Calculated properties

| crystal | system | method | remark | A_iso(¹⁷O) [MHz] | smallest-magnitude principal value of the ¹⁷O hyperfine tensor [MHz] | ¹⁷O hyperfine principal value (intermediate in magnitude) [MHz] | ¹⁷O hyperfine coupling Azz (largest-magnitude principal value) [MHz] |
|---|---|---|---|---|---|---|---|
| low-density a-InGaZnO4 (ρ = 5.24 g/cm³) | O atom (neighbours Ga at 1.89 Å (which has 4 O), Zn at 2.05 Å (4 O), In at 2.15 Å (5 O), In at 2.33 Å (4 O); 3.13 Å from the defect) at an O vacancy (charge +1; the missing O was bonded to 2 In and 2 Zn; nearest metals In at 1.8 Å, In at 2.1 Å, Zn at 2.2 Å, Zn at 2.3 Å and Ga at 3.4 Å) | HSE06 on r2SCAN geometries | not checked against measurements; a learned potential made the glass; this form is never the stable one in HSE06 | -37.4 | -28.1 | -28.2 | -55.9 |